Computed values

Within r2SCAN+D3(BJ), monoclinic Pt4 Se7 Te1 (Cm) is found to have an a-axis length of 10.39 Å, a b lattice parameter of 7.547 Å, a c-axis length of 8.337 Å, a crystal density of 9.468 g/cc, a ⟨d$_{NN}$⟩ of 2.528 Å and a conventional unit-cell parameter β of 128.4 deg.

Within PBEsol, monoclinic O5 Sb1 Ta1 (Pm) (remark: doubtful: it includes the strain energy of another functional's geometry) is found to have an E$_{f}$ of -2.06 eV per atom.

BiSbS3 (R3m) was studied in rev-vdW-DF2, where its bulk modulus equals 36 GPa.

A two-dimensional crystal of Ca1 H4 Hg1 O4 was studied in rVV10, where its ionization energy equals 4.53 eV.

tetragonal Ba2 Ga1 Li1 O4 (P4/mmm) was studied in LDA (remark: doubtful: it includes the strain energy of another functional's geometry), where its E$_{f}$ equals -2.66 eV per atom.

orthorhombic Bi1 Hf2 K1 O6 (Amm2) (relaxed from the Cm phase) was studied in PBE, where its volume equals 14.6 A^3/atom.

Within PBE, rhombohedral B1 H2 O3 Rb1 Zn2 (R32) (lattice fixed to that of RbZn$_{2}$BO$_{3}$F$_{2}$) (remark: doubtful: it relaxed to a cell whose proportions differ from the given one's by over 8%) is found to have a hole effective mass (harmonic mean over directions) of 2.029 m₀.

Within PBE, CoAg2Cu (Pmm2) (at 9 GPa) is found to have a total magnetic moment per atom of 0.39 μ_B/atom.